adsorbed layer of Cl atoms on Mo(321), 1.11 nm² cell by rev-vdW-DF2 → electron work function at a surface coverage of 0.9 nm⁻² 4.62 eV, average Bader charge per adsorbate at a coverage of 0.9 nm⁻² -0.59 e, electron work function at a surface coverage of 3.6 nm⁻² 4.87 eV, average Bader charge per adsorbate at a coverage of 3.6 nm⁻² -0.59 e, electron work function at a surface coverage of 5.4 nm⁻² 4.79 eV, average Bader charge per adsorbate at a coverage of 5.4 nm⁻² -0.59 e